Simulation summary

| formula | space group | system | method | computed band gap [eV] |
|---|---|---|---|---|
| ordered Sn0.5Si0.375Ge0.125 | #156 | under biaxial strain of +1.5% in the (0001) plane | DFT-HSE06 | 0.57 |
| Ta6FeC3S6 | C2/m | - | MN12-SX | 0.00 |